Simulation summary

crystal  space group  system  theory  result
CClN  Pmmn  at 1.5 GPa  DFT-LDA  wavenumber of the lowest-lying optical phonon at the Brillouin zone centre (negative if imaginary) 93.75 cm^-1
LaAsO3  R3m  -  PBEsol0+SOC  wavenumber of the lowest-lying optical phonon at the Brillouin zone centre (negative if imaginary) 119.8 cm^-1
LiRhSi2O6  R3  -  CHGNet 0.3.0 (machine-learned potential)  wavenumber of the lowest-lying optical phonon at the Brillouin zone centre (negative if imaginary) 237.3 cm^-1
ordered Cd0.625Mg0.375Se0.75Te0.25  No. 160  -  PET-MAD-S 1.6 (machine-learned potential)  wavenumber of the lowest-lying optical phonon at the Brillouin zone centre (negative if imaginary) 17.84 cm^-1
Mn2NiAl3  No. 123  -  MACE-MPA-0 (machine-learned potential)  wavenumber of the lowest-lying optical phonon at the Brillouin zone centre (negative if imaginary) 126.0 cm^-1
Ba2MgSO6  Fm-3m  on the lattice of Sr2MgSO6  DFT (PBEsol)  wavenumber of the lowest-lying optical phonon at the Brillouin zone centre (negative if imaginary) 167.9 cm^-1; direction-averaged optical dielectric constant 4.218; directionally averaged long-wavelength refractive index 2.054; birefringence Δn (ne − no) 0.000
Ta2ZnC  No. 166  -  DFT (PBEsol)  wavenumber of the lowest-lying optical phonon at the Brillouin zone centre (negative if imaginary) 117.1 cm^-1
TiV2Ga3  No. 65  -  MACE-MPA-0 (machine-learned potential)  wavenumber of the lowest-lying optical phonon at the Brillouin zone centre (negative if imaginary) 150.5 cm^-1
ordered Mg0.4Cd0.6S0.8Se0.2  No. 44  -  PET-OMAD-S (machine-learned potential)  wavenumber of the lowest-lying optical phonon at the Brillouin zone centre (negative if imaginary) 37.41 cm^-1
C6F4S4  No. 14  -  r²SCAN+D3(BJ)  wavenumber of the lowest-lying optical phonon at the Brillouin zone centre (negative if imaginary) 36.36 cm^-1
Ni6PtPd  Cm  -  EAM (force field)  wavenumber of the lowest-lying optical phonon at the Brillouin zone centre (negative if imaginary) 68.65 cm^-1
K2TcFCl5  I4mm  -  SevenNet-0 (machine-learned potential)  wavenumber of the lowest-lying optical phonon at the Brillouin zone centre (negative if imaginary) -43.51 cm^-1
ZnNi5  No. 191  -  PET-OMat-S (machine-learned potential)  wavenumber of the lowest-lying optical phonon at the Brillouin zone centre (negative if imaginary) -115.2 cm^-1
VNi5Cu2  No. 139  -  MACE-MPA-0 (machine-learned potential)  wavenumber of the lowest-lying optical phonon at the Brillouin zone centre (negative if imaginary) 138.3 cm^-1
Sc3O4Br  P4/mmm  -  DFT (PBEsol)  wavenumber of the lowest-lying optical phonon at the Brillouin zone centre (negative if imaginary) -58.51 cm^-1; direction-averaged optical dielectric constant 5.112; directionally averaged long-wavelength refractive index 2.261
Yb4Bi2O  I4/mmm  -  vdW-DF2  wavenumber of the lowest-lying optical phonon at the Brillouin zone centre (negative if imaginary) 14.69 cm^-1; threshold energy for strong absorption (10 per micrometer) 1.344 eV; reflectance R at λ = 589 nm 35.47 %; refractive index n (λ = 589 nm) 3.608; extinction coefficient at 589 nm 1.062; refractive index n (λ = 193 nm) 1.181
CoNi2Cd  No. 123  -  PET-OMat-S (machine-learned potential)  wavenumber of the lowest-lying optical phonon at the Brillouin zone centre (negative if imaginary) 99.91 cm^-1
Ta3WCN2  Imm2  -  PET-OMAD-S (machine-learned potential)  wavenumber of the lowest-lying optical phonon at the Brillouin zone centre (negative if imaginary) 80.99 cm^-1
In2PbMo2O8  R-3m  -  MACE-MPA-0 (machine-learned potential)  wavenumber of the lowest-lying optical phonon at the Brillouin zone centre (negative if imaginary) -60.26 cm^-1
RbCuSi2  No. 131  -  AM05  wavenumber of the lowest-lying optical phonon at the Brillouin zone centre (negative if imaginary) -61.32 cm^-1
NbAg5Zn4  P4/mmm  -  PET-OMat-S (machine-learned potential)  wavenumber of the lowest-lying optical phonon at the Brillouin zone centre (negative if imaginary) 35.84 cm^-1
Ca2Au3As4  No. 99  -  MACE-MPA-0 (machine-learned potential)  wavenumber of the lowest-lying optical phonon at the Brillouin zone centre (negative if imaginary) -114.4 cm^-1
Cs3NaSe4  Immm  -  DFT (PBEsol)  wavenumber of the lowest-lying optical phonon at the Brillouin zone centre (negative if imaginary) -26.22 cm^-1
LaCN2Cl  P21/m  -  DFT (PBEsol)  wavenumber of the lowest-lying optical phonon at the Brillouin zone centre (negative if imaginary) 75.90 cm^-1; direction-averaged optical dielectric constant 4.896; directionally averaged long-wavelength refractive index 2.213
Rb2SiH6  Fm-3m  -  PET-MAD-S 1.6 (machine-learned potential)  wavenumber of the lowest-lying optical phonon at the Brillouin zone centre (negative if imaginary) 91.44 cm^-1
CSe2  No. 136  P = 3 GPa  HSE06+D3  wavenumber of the lowest-lying optical phonon at the Brillouin zone centre (negative if imaginary) 46.61 cm^-1
Zr2FeSi3  No. 194  -  MACE-MPA-0 (machine-learned potential)  wavenumber of the lowest-lying optical phonon at the Brillouin zone centre (negative if imaginary) 98.81 cm^-1
Mg3Pd4Al  No. 139  -  PET-MAD-S 1.6 (machine-learned potential)  wavenumber of the lowest-lying optical phonon at the Brillouin zone centre (negative if imaginary) 97.74 cm^-1
Au2CuPbS4  No. 121  -  DFT (PBEsol)  wavenumber of the lowest-lying optical phonon at the Brillouin zone centre (negative if imaginary) 34.90 cm^-1
Nb3Si5C8  No. 156  -  SevenNet-l3i5 (machine-learned potential)  wavenumber of the lowest-lying optical phonon at the Brillouin zone centre (negative if imaginary) 47.67 cm^-1
Au2AlBO4  No. 82  -  SevenNet-l3i5 (machine-learned potential)  wavenumber of the lowest-lying optical phonon at the Brillouin zone centre (negative if imaginary) 39.04 cm^-1
Cd3SbCl3  No. 6  -  DFT (PBEsol)  wavenumber of the lowest-lying optical phonon at the Brillouin zone centre (negative if imaginary) 23.00 cm^-1